Simulation summary

Calculations on the hydrogen interstitial (H_i) in α-molybdenum monoboride with r²SCAN yield a binding energy of one added H atom of -1.33 eV, a volume that one added H atom takes up of 2.7 Å³ and a change of the cell's net moment with one H atom added of 0.00 μB. Calculations on V2WRe4Al in I4/mmm with r²SCAN yield a theoretical band gap of 0.0 eV. Calculations on Tl2TiO3 in Pnma with r2SCAN+rVV10 yield a theoretical band gap of 2.4 eV. With r²SCAN, we obtain for CsPd2Rh2O8 in P21/m a volume of 18 Å³/atom. With r²SCAN, we obtain for scandium orthoborate (30-1) in C2/c a surface energy of 0.9 J/m2. Calculations on enstatite (magnesium metasilicate) with HSE06 yield a theoretical least direct gap of 6.77 eV. In experiments on MgSiO3 (Pbca), the band gap is 8.8 eV (enstatite, 300 K, normal-incidence specular reflectance). Calculations on Ca2Ni17 in R-3m with r²SCAN yield a density of 7.64 g/cm³, an energy above competing phases of 13 meV/atom, a cohesive energy of 4.40 eV/atom and a states at Fermi level of 0.93 per eV per atom. Calculations on TiFe40Zn7 in P-42m with r²SCAN yield a largest atomic moment of 2.84 μB, a magnetisation of 2.06 T and a size of the spin polarisation at Fermi level of 41 %. With r2SCAN+U, we obtain for nickel aluminum oxide in Pnma an energy of formation of -2.7 eV/atom. In experiments on NiAl2O4 (Fd-3m), the formation enthalpy is -2.8367 eV/atom (298 K). With r2SCAN+U, we obtain for Ca2Fe6O11 in R32 a density of 4.40 g/cm³ and an energy above competing phases of 41 meV/atom. With r2SCAN+U, we obtain for KVO2 in C2/m a theoretical least direct gap of 1.34 eV. Calculations on UW9O30 in Pmma with HSE06 yield a density of 6.93 g/cm³ and an energy above competing phases of 44 meV/atom. With r²SCAN, we obtain for Hf2GeB2 (0001) in P63/mmc a surface energy of 2.4 J/m2. With r²SCAN, we obtain for Nb4Al (113) in Fmmm a work function of 4.1 eV. Calculations on L12 Ag3In (111) with RPBE (remark: relaxed again to a volume 8% larger than its try's) yield an adsorption energy of S by RPBE of -0.17 eV. Calculations on Bi6VO12 in R-3 with r²SCAN yield a shear modulus of 25 GPa and a Young's modulus of 69 GPa. Calculations on Sc2Zr3WN6 in C2/m with r²SCAN yield a shear modulus of 146 GPa and a Young's modulus of 369 GPa. Calculations on gamma-copper(II) pyrovanadate (010) with r2SCAN+U yield a surface energy of 0.6 J/m2. Calculations on TlAgZn2Se4 in I-42m with r²SCAN yield a volume of 26 Å³/atom. With r²SCAN, we obtain for rhombohedral calcium monouranate (01-12) (on: anion) an adsorption energy of H on an anion of -0.92 eV. Calculations on La3NTe3 (001) in Pnma with r2SCAN+rVV10 yield a surface energy of 0.5 J/m2. Calculations on the helium interstitial (He_i) in Sc4P3 in I4/mmm with r²SCAN yield a binding energy of one added He atom of -1.07 eV, a volume that one added He atom takes up of 2.4 Å³ and a change of the cell's net moment with one He atom added of 0.00 μB. With r2SCAN+rVV10, we obtain for the (103) surface of LiInTe in P4/nmm (remark: perhaps lowered by a distortion) a surface energy of 0.3 J/m2. Calculations on Ca7AgCu6O12Cl4 in P1 with r2SCAN+rVV10 yield a volume of 14 Å³/atom.